When a complex of Fe incorporated on the Ga sublattice and O incorporated on the N sublattice in hexagonal GaN (charge 0, spin 2, about Cs symmetry, nucleus: Ga with 4 N at 1.92 to 1.96 Å, 3.12 Å from the atom with the most spin, mean of 2 alike) is calculated with HSE06, the C_Q(⁶⁹Ga) is -5.81 MHz, the asymmetry parameter of the electric-field-gradient (EFG) tensor is 0.80, the net unpaired spin inside the atomic Voronoi polyhedron is 0.007 electrons, the integrated s spin density inside the atomic PAW sphere is 0.002 electrons, the local p-channel spin population (PAW-sphere projection) is 0.003 electrons and the d-orbital spin population in the atom's PAW sphere is 0.002 electrons.